First-principles data

## RbAuC2 (P4/mmm), -1.5% uniaxial strain along [001]
r²SCAN results
lowest ω_opt(Γ) (< 0 if imaginary): 30.95 cm⁻¹
one-third of the trace of the high-frequency dielectric tensor: 3.908
long-wavelength refractive index n∞ averaged over polarisation directions: 1.977
optical anisotropy Δn (ne − no): 0.906

## In5AlP4Sb2 (P3m1)
GGA-PBEsol results
lowest ω_opt(Γ) (< 0 if imaginary): 24.18 cm⁻¹

## K₂SeCl₄ (I4/mmm), keeping the K₂TeCl₄ lattice
HSE results
lowest ω_opt(Γ) (< 0 if imaginary): 51.10 cm⁻¹

## 1T-TiS₂, +1.2% [11̄00]/[112̄0] shear strain
DFT-LDA results
lowest ω_opt(Γ) (< 0 if imaginary): 181.2 cm⁻¹